Calculated properties

r²SCAN predicts that the Sc_{Zr} defect in CoRhZr4 (I422) (1 in 16) has an energy of substitution of -0.02 eV.
HSE06 gives Rb3K2CuAs2 (R-3m) an average volume per atom of 33.4 Å³ per atom.
HSE06 gives the neutral Vac_{F} defect in CrSrLiF6 (P312) (27-atom cell, from the pure elements) (remark: doubtful: it includes the strain energy of another functional's geometry) an energy of formation of 5.02 eV.
PBEsol gives Cu2SiSeTe2 (Cmc21) (remark: doubtful: the gap is so narrow that the bands may be inverted) a m_h* (harmonic average over directions) of 0.470 m0.
PET-OMat-S (machine-learned potential) predicts that the WUC2(010) surface (Pnma) (8.0 Å film) has a surface energy σ of 2.51 J/m^2.
r2SCAN+D3(BJ)-ATM gives Te substituting for Se (3-fold site) in Bi10Se3 (R-3m) (1 in 12) an energy of substitution of 0.24 eV.
PBEsol gives AgCuY2Se4 (Pm) a ΔH_f of -1.21 eV per atom.
r²SCAN gives Ag2CuLiCl4 (I-42m) an average volume per atom of 22.8 Å³ per atom.
PBEsol predicts that the Ge_{As} defect (site 2 of 5) in Al4Ga2As5Sb (Cm) (1 in 15) has an energy of substitution of 1.44 eV.
optB86b-vdW gives the Co_{Ru} defect in RuHf2Si2 (C2/m) (1 in 6) (remark: doubtful: it includes the strain energy of another functional's geometry) an energy of substitution of 0.06 eV.
HSE06 predicts that Zn substituting for In (next to 4 As) in In2PAs (Pmn21) (1 in 16) has a calculated widest band gap in the vicinity of the Fermi level of 0.650 eV and a calculated energy of the lowest unoccupied state relative to the highest occupied state of 0.000 eV.
r²SCAN gives the C_{N} defect in BiCsN (C2/m) (1 in 8) a DOS near E_F (about ±0.4 eV) of 0.491 states/eV per atom.
r²SCAN predicts that the In_{Ga} defect (8-fold site) in Ga2LaSr (P-1) (1 in 16) has an energy of substitution of 0.09 eV.
HSE06 predicts that the Ag3Au2Pd2(110) surface (C2/m) (3.7 Å film) (remark: doubtful) has a DOS near E_F (about ±0.2 eV) of 0.421 states/eV per atom.
HSE06 predicts that Sc substituting for Ti in 1T-TiSe2 (P-3m1) (1 in 9) has a DOS near E_F (about ±0.4 eV) of 0.130 states/eV per atom.
HSE06 predicts that the (100) surface of sodium nickelate (NaNiO2) (Pmmn) (8.4 Å film) (remark: doubtful) has a CBM depth below vacuum of 3.44 eV.
HSE06 gives the neutral Vac_{Pd} defect in AgAuPdSc (I-4m2) (32-atom cell, from the pure elements) (remark: doubtful: it includes the strain energy of another functional's geometry) an energy of formation of 2.17 eV.
SevenNet-l3i5 (machine-learned potential) predicts that the Nb8Ta(100) surface (I4/mmm) (19.6 Å film) has a surface energy σ of 2.19 J/m^2.
BLYP predicts that a neutral S vacancy (site 1 of 4) in Sn3PtS6Te2 (Cm) (24-atom cell, from the pure elements) (remark: doubtful: it includes the strain energy of another functional's geometry) has an energy of formation of 1.52 eV.
HSE06 predicts that Mo substituting for V in MgVO3 (Cmcm) (1 in 6) (remark: doubtful) has a calculated widest band gap in the vicinity of the Fermi level of 2.169 eV.
MEAM (force field) gives the Al2Pt3(0001) surface (P63/mmc) (19.4 Å film) a surface energy σ of 1.37 J/m^2.
r2SCAN+D3(BJ) gives MoTa3S7Se (R3m) a lattice parameter a of 3.302 angstrom and a length of lattice vector c of 73.53 angstrom.
SevenNet-l3i5 (machine-learned potential) gives PtLa2N2 (Fmmm) a bulk modulus B_0 of 111 GPa.
rMS-RPBEl predicts that the (101) surface of Rb2Hg2SnI4 (I4/mmm) (6.3 Å film) (remark: doubtful: it includes the strain energy of another functional's geometry) has a surface energy σ of 0.02 J/m^2.
HSE06 gives Ru2NiAgAl6 (C2) a DOS near E_F (about ±0.4 eV) of 0.129 states/eV per atom.
HSE06 predicts that Al3ZnCo2 (P4/mmm) has a magnetization M of 0.22 μB/atom.
HSE12s predicts that the Al3CuCo2(101) surface (P4/mmm) (5.4 Å film) has a calculated energy gap of 0.00 eV.
r²SCAN predicts that copper germanium selenide (Cu2GeSe3) (P31m) has a lattice parameter a of 6.831 angstrom and a length of lattice vector c of 6.476 angstrom.
HSEsol predicts that a (10-10)-oriented film of AgHf6Sb2 (about 13 Å thick (on the ordered crystal's own axes), with Sc for the outermost Hf) has a DOS near E_F (about ±0.2 eV) of 0.558 states/eV per atom.
r²SCAN gives the Co_{Rh} defect in Ga2AuRhSr (Cmme) (1 in 6) a DOS near E_F (about ±0.4 eV) of 0.400 states/eV per atom.
MS-B86bl gives the SnTa5(010) surface (Cmmm) (6.8 Å film) (remark: doubtful: it includes the strain energy of another functional's geometry) a surface energy σ of 3.17 J/m^2.
rVV10 gives the Fe_{Mn} defect in manganese ditelluride (MnTe2) (P-3m1) (1 in 9) a DOS near E_F (about ±0.4 eV) of 0.704 states/eV per atom, an electron spin polarization in an energy window around E_F of -14.02 %, a net spin magnetic moment per cell of 24.77 Bohr magnetons and a maximum local spin moment of 3.246 Bohr magnetons.